Calculated properties

With r2SCAN, we obtain for Ba3Rh2Al3 (space group Pnma) a volume of 26.6 Å³ per atom. Calculations on sodium bismuth fluoride (NaBiF6) (space group R-3, no. 148) with HSE06 yield a calculated band gap of 5.37 eV. With r2SCAN, we obtain for hafnium zirconium silicide (Hf3ZrSi2) (space group Fmm2, no. 42) a resistivity times mean free path along worst axis of 31.6 ×10⁻¹⁶ Ω m². Calculations on the Ba-Pd-Ag compound Ba2Pd5Ag5 (space group Pmmm, no. 47) with r2SCAN yield a formation energy of -0.36 eV per atom. With r2SCAN, we obtain for La2Pt4Ga3Bi (space group P-4m2) a plasma frequency of 4.35 eV, a rms Fermi velocity of 5.47 ×10⁵ m/s, a resistivity times mean free path of 14.8 ×10⁻¹⁶ Ω m², a lowest plasma frequency of 2.23 eV, a highest plasma frequency of 5.08 eV and a resistivity times mean free path along best axis of 10.8 ×10⁻¹⁶ Ω m². Calculations on CuNiSe2 (space group Pc) with r2SCAN yield a site moments (Ni) of 0.53 μB. With r2SCAN, we obtain for ScCu2Al3 (space group P6/mmm) a formation energy of -0.38 eV per atom. Calculations on calcium copper gallium germanide (Ca2Cu4Ga3Ge) (space group P-4m2, no. 115) with r2SCAN yield a width of hyperbolic range of 0.00 eV and a mean interband ε2 from 800 to 2500 nm of 47. With r2SCAN, we obtain for actinium indium fluoride (AcInF6) (space group Fm-3m, no. 225) a formation energy of -3.58 eV per atom. With r2SCAN shifted to the HSE06 gap, we obtain for YCuOS (space group P21) a refractive index at 589 nm (along b) of 2.19, a refractive index at 589 nm (along a) of 2.20 and a refractive index at 589 nm (along c) of 2.26. With r2SCAN, we obtain for RbS2IO8 (space group C2/m, no. 12) an electron density of states mass of 11 m_e, an effective density of conduction states at 300 K of 9.2e+20 per cm³, a distance to the next conduction band of 0.45 eV, a hole mass of 7.9 m_e, a hole density of states mass of 12 m_e and an effective density of valence states at 300 K of 1.1e+21 per cm³. With r2SCAN, we obtain for the Sc-Ir-Ga compound Sc2IrGa3 (space group P63/mmc, no. 194) a states at Fermi level with spin-orbit coupling of 0.19 per eV per atom. Calculations on CaAcAsH2 (space group Cmcm, no. 63) with r2SCAN yield a field gradient Vzz (As) of 5.71 ×10²¹ V/m², a field gradient's asymmetry (As) of 0.64, a quadrupole coupling size (As) of 42.9 MHz, a highest NQR line (As) of 22.9 MHz, a field gradient Vzz (H) of -0.077 ×10²¹ V/m² and a field gradient's asymmetry (H) of 0.07. With r2SCAN, we obtain for the Sr-Mg-Ga compound Sr6MgGa2 (space group Immm, no. 71) a states at the Fermi level per eV per atom of its element (Sr 4d) of 0.57, a states at the Fermi level per eV per atom of its element (Ga 4s) of 0.009 and a states at the Fermi level per eV per atom of its element (Ga 4p) of 0.69. With r2SCAN+U, we obtain for Sr3CoTa2O9 (space group P-3m1) a magnetic moment of 0.00 μB per atom. Calculations on Cs2PO3F (space group Pnma, no. 62) with r2SCAN shifted to the HSE06 gap yield a refractive index at long wavelengths of 1.56, an electronic permittivity of 2.44, a refractive index at 589 nm of 1.58, a birefringence at long wavelengths of 0.021, a birefringence at 589 nm of 0.022 and a Abbe number of 72. With r2SCAN+rVV10, we obtain for lead thorium fluoride (Pb2ThF8) (space group C2/m, no. 12) a hole mass (along b) of 3.8 m_e, a hole mass (at 9° from the normal to the bc plane) of 4.8 m_e and a hole mass (at 9° from c) of 5.7 m_e. With r2SCAN, we obtain for rubidium protactinium tungsten oxide (RbPaWO6) (space group Imma, no. 74) a nearest neighbours (W–O) of 1.91 Å, a nearest neighbours (Pa–O) of 2.14 Å and a nearest neighbours (Rb–O) of 3.28 Å. With r2SCAN+rVV10, we obtain for Rb3K2AuSb2 (space group R-3m) an electrons per atom (filled shells, Sb 5s) of 1.8, a band centre from the valence band top (filled shells, Sb 5s) of -8.13 eV, an electrons per atom (filled shells, Sb 5p) of 4.6 and a band centre from the valence band top (filled shells, Sb 5p) of -0.90 eV. Calculations on copper chromium oxide (Cu3Cr2O8) (space group P-1, no. 2) with r2SCAN+U yield a log moment slope with log volume of -0.51 and a hydrostatic bulk modulus of 75.7 GPa. With r2SCAN, we obtain for the La-Rh-Ag compound La4RhAg (space group F-43m, no. 216) a mean Bader basin volume (La) of 28.9 Å³, a mean Bader basin volume (Rh) of 29.4 Å³ and a mean Bader basin volume (Ag) of 31.8 Å³. With r2SCAN, we obtain for the Sr-Mg-Pd-Ga compound SrMgPdGa2 (space group Imm2, no. 44) a nearest neighbours (Pd–Ga) of 2.52 Å, a nearest neighbours (Mg–Pd) of 2.62 Å and a nearest neighbours (Sr–Ga) of 3.33 Å. Calculations on the Mössbauer signal from 155Gd nuclei in Gd-Cu-Au compound GdCu4Au (space group F-43m, no. 216) with r2SCAN yield an isomer shift against a source in SmPd3 (Gd) of 0.28 mm/s and a quadrupole coupling (Gd) of 0.00 mm/s. With r2SCAN+rVV10, we obtain for francium rubidium scandium bromide (Fr2RbScBr6) (space group Fm-3m, no. 225) an energy above hull of 24 meV/atom, a density of 4.47 g/cm³ and a formation energy with spin-orbit coupling of -2.009 eV/atom.